Relaxed structures from a DFT study of Si on P's site at the In core of the 30° Shockley partial in InP (F-43m)

They can include metastable forms and reference structures, such as a clean host or a free molecule. Learned potentials proposed many of the starting structures, and made any amorphous part.

The defect in the dipole's cell (In288P287Si, charge +1), relaxed in r2SCAN:
576
Lattice="22.3452 -20.4671 0.9988 21.172 20.4671 -0.9253 0 0 16.707" pbc="T T T"
P 13.006 9.782 -0.4
In 27.543 7.232 -0.251
P 27.51 9.785 -0.255
In 15.432 10.628 -0.273
In 29.907 10.644 -0.34
P 15.462 13.193 -0.252
P 17.893 6.39 -0.221
P 25.142 6.377 -0.186
In 20.311 7.23 -0.185
P 20.282 9.786 -0.206
In 22.694 10.632 -0.202
P 22.696 13.188 -0.167
In 17.886 14.042 -0.176
In 25.102 14.04 -0.202
P 22.812 2.969 -0.096
In 17.967 3.839 -0.147
In 25.216 3.821 -0.12
P 17.959 16.604 -0.086
P 25.128 16.594 -0.121
In 20.385 17.47 -0.064
In 15.859 0.443 0.04
In 22.952 0.416 0.047
P 13.521 -0.479 0.141
In 20.707 -2.979 0.179
In 13.549 -3.033 0.293
In 28.015 -2.979 0.265
P 30.528 -7.239 0.402
P 32.972 -3.779 0.383
In 11.175 -6.563 0.48
In 32.951 -6.353 0.488
P 11.226 -4.048 0.492
P 8.737 -7.282 0.618
In 6.345 -3.004 0.734
In 35.407 -2.99 0.808
P 6.391 -0.442 0.868
In 4.058 0.471 0.986
P 42.951 -0.437 1.095
P 35.757 -0.43 1.154
In 40.561 0.432 1.159
P 4.406 3.004 1.239
In 6.86 3.832 1.302
P 6.92 6.387 1.421
In 36.002 3.957 1.464
P 35.991 6.488 1.537
P 9.974 -0.636 1.629
In 9.359 7.199 1.621
In 33.58 0.682 1.662
P 11.892 2.921 1.719
P 33.6 3.184 1.683
In 31.145 7.29 1.709
P 31.133 9.834 1.733
In 11.795 10.657 1.672
In 14.303 3.824 1.849
P 14.244 6.38 1.769
P 28.758 6.405 1.835
P 16.651 9.788 1.826
In 26.306 10.634 1.839
In 28.807 3.85 1.882
P 21.522 6.38 1.91
In 16.667 7.229 1.857
In 23.932 7.227 1.899
P 23.901 9.783 1.884
In 19.072 10.632 1.881
P 19.09 13.192 1.913
P 26.303 13.189 1.872
In 21.505 14.045 1.93
P 19.183 2.978 1.962
P 26.425 2.968 1.973
In 21.595 3.825 1.98
P 21.565 16.603 2.018
In 23.977 17.47 1.993
P 24.197 -0.436 2.132
In 12.243 0.41 2.144
In 19.348 0.429 2.143
In 26.604 0.413 2.107
In 21.945 -16.613 2.237
P 16.948 -0.425 2.19
Si 31.413 -0.444 2.162
P 19.534 -17.476 2.278
P 22.007 -14.057 2.327
In 24.424 -13.208 2.337
In 22.002 -6.383 2.342
P 21.937 -3.829 2.27
In 17.104 -2.977 2.301
In 24.352 -2.988 2.283
In 17.228 -13.161 2.381
P 24.444 -10.65 2.372
P 17.211 -10.615 2.418
In 19.621 -9.777 2.371
In 26.865 -9.81 2.421
P 26.854 -7.253 2.393
P 19.589 -7.225 2.357
In 14.753 -6.398 2.444
P 29.257 -3.854 2.375
P 14.709 -3.843 2.407
In 31.694 -2.971 2.441
In 29.276 -6.405 2.47
In 9.961 -3.1 2.474
P 31.725 -10.693 2.568
In 12.374 -9.81 2.559
P 12.357 -7.263 2.605
P 34.159 -7.235 2.612
In 7.531 -6.433 2.713
In 36.589 -6.409 2.824
P 7.558 -3.882 2.772
In 7.823 0.43 2.799
P 36.641 -3.838 2.904
In 39.087 -3.008 3.001
P 2.972 -0.437 3.094
In 0.586 0.439 3.15
P 39.31 -0.447 3.22
In 36.948 0.471 3.277
P 8.135 2.929 3.375
P 37.112 3.018 3.544
In 34.778 7.279 3.649
In 10.593 3.722 3.747
P 10.584 6.305 3.732
In 32.322 3.95 3.775
P 32.359 6.482 3.791
In 13.002 7.206 3.84
P 13.006 9.779 3.781
In 29.921 10.665 3.829
In 27.544 7.25 3.924
P 27.52 9.803 3.92
In 15.428 10.635 3.904
P 15.452 13.203 3.924
P 15.527 2.97 3.975
P 29.977 3.033 4.007
In 17.953 3.819 4.035
In 25.212 3.828 4.049
P 17.887 6.376 3.957
P 25.147 6.384 3.987
In 20.306 7.224 3.993
P 20.285 9.783 3.97
In 22.698 10.635 3.976
P 22.713 13.195 4.008
In 17.878 14.041 4
In 25.122 14.055 3.974
P 22.813 2.972 4.075
P 17.939 16.603 4.09
P 25.189 16.616 4.053
In 20.363 17.464 4.112
P 20.585 -0.435 4.216
P 27.766 -0.439 4.247
In 15.662 0.426 4.24
In 22.978 0.421 4.202
In 30.132 0.483 4.156
P 23.131 -17.472 4.325
In 25.554 -16.611 4.334
In 18.353 -16.603 4.378
P 25.627 -14.056 4.431
In 20.808 -13.195 4.422
P 23.212 -7.235 4.439
In 18.379 -6.389 4.449
P 18.32 -3.836 4.382
P 25.578 -3.837 4.391
In 20.723 -2.986 4.352
In 28.003 -2.992 4.424
P 13.222 -0.434 4.369
P 18.395 -14.046 4.462
In 28.053 -13.214 4.502
P 28.086 -10.654 4.521
P 20.816 -10.638 4.459
In 16.003 -9.791 4.519
In 23.232 -9.793 4.457
P 15.975 -7.242 4.515
In 25.632 -6.396 4.468
In 13.476 -2.984 4.474
P 13.601 -10.65 4.614
In 30.514 -9.813 4.638
P 30.522 -7.243 4.582
P 32.97 -3.8 4.591
In 11.113 -6.354 4.667
In 32.948 -6.374 4.689
P 11.058 -3.764 4.685
P 8.732 -7.252 4.792
In 6.433 -2.998 4.902
In 35.405 -3.014 4.998
P 6.736 -0.439 4.992
In 4.292 0.429 5.129
P 35.683 -0.44 5.347
P 42.865 -0.441 5.271
In 40.48 0.438 5.337
P 4.446 2.982 5.405
In 6.885 3.815 5.46
P 6.932 6.376 5.585
In 35.972 3.92 5.662
P 35.971 6.458 5.732
In 33.496 0.66 5.828
In 9.364 7.198 5.791
P 11.843 2.886 5.927
P 33.548 3.15 5.868
In 31.135 7.298 5.889
P 31.129 9.839 5.904
In 11.797 10.651 5.854
In 14.275 3.793 6.038
P 14.231 6.357 5.951
P 28.744 6.427 6.019
In 16.657 7.217 6.032
P 16.648 9.78 5.998
In 26.305 10.628 6.017
P 19.19 2.977 6.135
In 28.77 3.881 6.082
P 21.525 6.378 6.086
In 23.934 7.224 6.076
P 23.9 9.779 6.061
In 19.069 10.628 6.055
P 19.092 13.189 6.083
P 26.297 13.181 6.055
In 21.507 14.045 6.1
In 23.982 17.48 6.149
P 26.4 2.974 6.152
In 21.601 3.823 6.155
P 21.571 16.605 6.179
P 16.97 -0.435 6.286
P 24.143 -0.445 6.32
P 31.335 -0.448 6.308
In 19.364 0.427 6.278
In 26.528 0.42 6.297
In 21.93 -16.61 6.418
P 19.516 -17.476 6.46
P 22 -14.054 6.506
In 24.416 -13.198 6.516
P 24.443 -10.642 6.548
P 19.581 -7.233 6.542
In 21.994 -6.391 6.524
P 14.71 -3.853 6.533
P 21.927 -3.837 6.456
In 17.103 -2.986 6.457
In 24.34 -2.995 6.462
In 17.21 -13.178 6.565
P 17.201 -10.629 6.605
In 19.612 -9.787 6.553
In 26.867 -9.802 6.601
P 26.859 -7.242 6.571
In 14.758 -6.407 6.602
P 29.242 -3.832 6.555
In 31.674 -2.996 6.625
In 12.106 0.403 6.565
P 31.728 -10.695 6.744
In 12.373 -9.817 6.695
P 12.359 -7.271 6.693
In 29.283 -6.398 6.65
P 34.164 -7.244 6.802
In 7.525 -6.448 6.902
In 9.927 -3.099 6.914
In 36.588 -6.4 7.009
P 7.528 -3.902 6.993
P 36.634 -3.829 7.102
In 39.081 -3.003 7.183
P 2.995 -0.425 7.178
In 7.683 0.447 7.225
In 0.599 0.438 7.258
P 39.261 -0.441 7.406
In 36.879 0.46 7.525
P 8.092 2.965 7.577
P 9.933 -0.627 7.74
P 37.09 3.009 7.739
In 34.76 7.297 7.838
In 10.563 3.742 7.944
P 10.576 6.319 7.912
In 32.318 3.943 7.993
P 32.346 6.481 7.962
In 12.999 7.208 8.019
P 13.009 9.78 7.961
In 29.907 10.643 8.008
P 15.557 2.974 8.148
P 17.895 6.389 8.131
In 27.535 7.242 8.12
P 20.283 9.784 8.146
P 27.508 9.792 8.103
In 15.433 10.632 8.078
P 15.463 13.199 8.095
P 29.973 3.008 8.157
In 17.97 3.837 8.207
In 25.205 3.823 8.243
P 25.138 6.378 8.17
In 20.313 7.228 8.168
In 22.696 10.63 8.152
P 22.698 13.187 8.185
In 17.889 14.043 8.172
In 25.102 14.039 8.151
P 25.129 16.594 8.23
In 30.098 0.465 8.343
P 22.805 2.968 8.26
P 17.96 16.604 8.255
In 20.385 17.472 8.281
P 20.534 -0.431 8.405
P 27.735 -0.448 8.389
In 15.862 0.442 8.393
In 22.937 0.415 8.397
P 23.138 -17.474 8.489
In 25.563 -16.613 8.492
In 20.703 -2.983 8.531
P 13.524 -0.479 8.495
In 18.329 -16.61 8.561
P 18.389 -14.054 8.642
P 25.631 -14.057 8.596
In 20.8 -13.201 8.602
P 20.815 -10.645 8.636
In 23.23 -9.798 8.636
P 23.211 -7.242 8.616
In 18.364 -6.385 8.628
In 25.629 -6.4 8.648
P 18.295 -3.83 8.562
P 25.567 -3.844 8.568
In 13.549 -3.033 8.646
In 27.985 -2.994 8.617
In 28.06 -13.225 8.668
P 28.089 -10.66 8.695
In 15.985 -9.786 8.699
P 15.955 -7.232 8.697
P 13.573 -10.619 8.793
In 30.516 -9.813 8.813
P 30.524 -7.239 8.759
In 11.176 -6.564 8.834
P 11.226 -4.049 8.845
P 32.974 -3.767 8.766
In 32.946 -6.351 8.86
P 8.737 -7.283 8.969
In 6.346 -3.005 9.086
In 35.413 -2.935 9.192
P 6.393 -0.442 9.219
In 4.06 0.471 9.334
P 42.933 -0.434 9.426
In 40.536 0.429 9.479
P 35.586 -0.387 9.567
P 4.409 3.004 9.591
In 6.862 3.833 9.655
P 6.922 6.388 9.775
In 35.918 3.899 9.855
P 35.968 6.445 9.901
P 9.974 -0.636 9.983
P 33.515 3.128 10.042
In 9.361 7.201 9.975
In 11.796 10.66 10.029
P 11.894 2.92 10.073
P 14.247 6.377 10.123
In 31.135 7.299 10.067
P 31.129 9.84 10.084
In 14.305 3.821 10.203
P 28.755 6.396 10.194
In 16.669 7.228 10.209
P 16.654 9.787 10.175
P 23.901 9.784 10.24
In 19.073 10.633 10.233
In 26.305 10.638 10.199
P 26.301 13.192 10.228
P 19.183 2.977 10.318
P 26.419 2.97 10.334
In 21.595 3.824 10.34
In 28.81 3.839 10.28
P 21.522 6.379 10.266
In 23.931 7.227 10.259
P 19.091 13.193 10.263
In 21.506 14.046 10.281
In 23.976 17.471 10.343
P 31.254 -0.46 10.398
P 21.565 16.605 10.365
P 16.949 -0.426 10.545
P 24.162 -0.444 10.49
In 12.245 0.409 10.498
In 19.35 0.428 10.501
In 26.554 0.416 10.477
P 19.522 -17.481 10.627
In 21.934 -16.616 10.587
P 21.926 -3.837 10.625
In 24.338 -2.995 10.641
P 22.003 -14.06 10.68
In 17.201 -13.183 10.741
In 24.421 -13.21 10.69
P 24.443 -10.652 10.725
In 19.611 -9.789 10.726
P 26.853 -7.251 10.747
P 19.582 -7.235 10.712
In 21.994 -6.391 10.698
P 29.226 -3.846 10.734
In 17.104 -2.978 10.656
In 33.497 0.664 10.692
P 17.201 -10.632 10.773
In 26.864 -9.81 10.775
In 14.752 -6.399 10.799
In 29.275 -6.405 10.828
P 14.71 -3.844 10.761
In 9.961 -3.1 10.828
In 31.642 -2.966 10.783
P 31.727 -10.691 10.923
In 12.373 -9.81 10.916
P 12.356 -7.263 10.959
P 34.164 -7.23 10.971
In 7.531 -6.434 11.066
P 7.558 -3.883 11.125
In 36.596 -6.404 11.174
In 7.821 0.43 11.152
P 36.659 -3.84 11.255
In 39.106 -3.009 11.351
P 2.97 -0.436 11.437
In 0.583 0.439 11.483
P 39.358 -0.456 11.557
In 36.971 0.385 11.639
P 8.135 2.928 11.728
P 37.098 2.965 11.896
In 34.771 7.28 12.007
In 10.593 3.721 12.1
P 10.585 6.304 12.085
P 13.009 9.776 12.131
In 32.373 3.988 12.169
P 32.345 6.516 12.15
In 13.002 7.204 12.193
In 29.921 10.665 12.185
P 15.527 2.97 12.33
P 30.035 2.968 12.341
P 17.887 6.377 12.311
P 25.149 6.382 12.345
In 20.305 7.226 12.348
In 27.549 7.246 12.285
P 20.283 9.785 12.325
P 27.521 9.8 12.275
In 15.431 10.631 12.254
In 22.697 10.638 12.33
P 15.458 13.196 12.271
In 25.12 14.058 12.329
P 22.816 2.972 12.435
In 17.953 3.82 12.39
In 25.217 3.825 12.418
P 22.711 13.198 12.362
In 17.882 14.038 12.353
P 17.948 16.598 12.442
P 25.186 16.619 12.407
In 30.121 0.388 12.528
In 20.369 17.463 12.463
P 27.734 -0.453 12.59
P 20.585 -0.434 12.578
In 15.663 0.426 12.595
In 22.979 0.421 12.576
P 23.131 -17.472 12.67
In 18.319 -16.618 12.726
In 25.553 -16.61 12.684
P 18.32 -3.836 12.737
P 25.563 -3.846 12.747
In 20.722 -2.986 12.71
P 13.223 -0.434 12.723
P 18.39 -14.059 12.813
P 25.629 -14.054 12.782
In 20.8 -13.202 12.774
P 20.813 -10.644 12.812
In 23.229 -9.797 12.81
P 23.208 -7.241 12.793
In 18.379 -6.389 12.803
In 25.628 -6.402 12.826
In 13.476 -2.983 12.828
In 27.982 -2.997 12.8
In 28.055 -13.21 12.854
P 28.091 -10.648 12.874
In 16.003 -9.791 12.873
P 15.976 -7.241 12.869
P 30.533 -7.228 12.934
P 32.989 -3.735 12.919
P 13.602 -10.647 12.968
In 30.519 -9.802 12.991
In 11.112 -6.353 13.02
In 32.952 -6.323 13.027
P 11.057 -3.763 13.038
P 8.731 -7.251 13.147
In 6.431 -2.998 13.256
P 6.73 -0.438 13.345
In 35.457 -2.978 13.354
In 4.284 0.429 13.48
In 33.592 0.65 13.501
P 42.897 -0.444 13.618
In 40.52 0.436 13.674
P 35.85 -0.468 13.778
P 4.442 2.983 13.757
In 6.883 3.815 13.813
P 6.932 6.377 13.937
In 35.957 3.913 14
P 35.983 6.456 14.078
In 9.364 7.2 14.143
P 33.576 3.107 14.222
In 11.796 10.658 14.197
P 11.841 2.886 14.28
P 14.231 6.357 14.305
In 31.135 7.306 14.253
P 31.129 9.847 14.264
In 14.274 3.793 14.392
In 28.819 3.839 14.409
P 21.525 6.379 14.44
P 28.757 6.398 14.364
In 16.656 7.217 14.385
In 23.935 7.225 14.43
P 16.647 9.779 14.352
P 23.9 9.781 14.415
In 19.068 10.629 14.41
In 26.305 10.629 14.371
P 19.09 13.189 14.44
P 26.296 13.182 14.409
P 19.19 2.978 14.491
P 26.427 2.97 14.508
In 21.601 3.825 14.512
In 21.505 14.047 14.455
P 21.569 16.606 14.537
In 23.98 17.481 14.505
P 16.971 -0.434 14.642
P 31.484 -0.369 14.59
In 19.365 0.429 14.637
P 24.17 -0.439 14.684
In 26.567 0.416 14.679
P 19.522 -17.474 14.798
In 21.932 -16.608 14.764
P 21.931 -3.833 14.812
In 17.104 -2.984 14.812
In 24.344 -2.991 14.824
P 22.005 -14.052 14.855
In 17.215 -13.176 14.914
In 24.42 -13.195 14.867
P 24.448 -10.638 14.901
In 19.616 -9.783 14.906
P 19.584 -7.23 14.896
P 26.869 -7.235 14.924
In 21.997 -6.388 14.879
P 14.711 -3.852 14.887
P 29.266 -3.815 14.904
In 31.686 -2.904 14.948
In 12.103 0.403 14.918
P 17.206 -10.625 14.957
In 12.373 -9.812 15.047
In 26.871 -9.795 14.954
P 12.359 -7.267 15.047
In 14.759 -6.404 14.955
In 29.293 -6.38 15.002
P 31.728 -10.693 15.095
P 34.165 -7.237 15.134
In 7.525 -6.448 15.257
P 7.526 -3.902 15.347
In 9.925 -3.099 15.267
In 36.596 -6.418 15.358
P 36.661 -3.856 15.449
In 39.098 -3.004 15.538
P 2.997 -0.424 15.536
In 0.601 0.439 15.62
In 7.678 0.447 15.578
P 39.374 -0.452 15.771
In 37.02 0.472 15.835
P 8.09 2.965 15.93
P 9.93 -0.627 16.092
P 37.13 3.021 16.07
In 34.768 7.308 16.172
In 10.56 3.742 16.297
In 32.358 3.937 16.296
P 10.574 6.319 16.264
P 32.362 6.48 16.317
In 12.996 7.21 16.37
P 15.556 2.976 16.502
P 30.013 3.003 16.504
P 27.842 -0.426 16.745
In 30.261 0.453 16.7
P 23.137 -17.472 16.84
In 25.562 -16.613 16.844
P 20.544 -0.427 16.76
In 18.359 -16.599 16.906
P 25.631 -14.057 16.948
P 18.299 -3.825 16.916
P 25.591 -3.831 16.921
P 18.405 -14.044 16.99
In 20.814 -13.192 16.952
In 28.061 -13.224 17.021
P 28.09 -10.66 17.048
P 20.824 -10.636 16.989
In 15.99 -9.78 17.049
In 23.238 -9.789 16.988
P 15.958 -7.226 17.05
P 23.221 -7.233 16.969
In 18.368 -6.381 16.981
In 25.64 -6.389 17
P 13.578 -10.61 17.144
In 30.516 -9.811 17.164
